Compound  Functional  Result
pseudomorphic Cu on bare cubic TaN(100)  r²SCAN+rVV10  in-plane biaxial strain relative to the film's own bulk fcc (100) (positive = tensile) 23.2 %; epitaxial strain relative to bcc (100) at the same volume per atom (positive = tensile) 9.8 %
Pb on Zr(0001) in pseudomorphic registry  r²SCAN+rVV10  in-plane biaxial strain relative to the film's own bulk fcc (111) (positive = tensile) -7.7 %
pseudomorphic Cu on Au(100)  r²SCAN+rVV10  in-plane biaxial strain relative to the film's own bulk fcc (100) (positive = tensile) 15.2 %; epitaxial strain relative to bcc (100) at the same volume per atom (positive = tensile) 2.6 %
Os on Pd(100) in pseudomorphic registry  r²SCAN+rVV10  εxx = εyy relative to fcc (100) at equal atomic volume (positive = tension) 1.9 %
pseudomorphic Pt on Pd(110)  r²SCAN+rVV10  in-plane biaxial strain relative to the film's own bulk fcc (110) (positive = tensile) -0.9 %
pseudomorphic Os on Hf(0001)  r²SCAN+rVV10  equibiaxial mismatch strain εxx = εyy relative to the film's own hcp (0001) (tensile > 0) 16.7 %
Ag on Ru(0001) in pseudomorphic registry  r²SCAN+rVV10  in-plane biaxial strain relative to the film's own bulk fcc (111) (positive = tensile) -6.5 %
pseudomorphic Os/TiN(111) with a clean, Ti-terminated substrate  r²SCAN+rVV10  equibiaxial mismatch strain εxx = εyy relative to the film's own hcp (0001) (tensile > 0) 9.4 %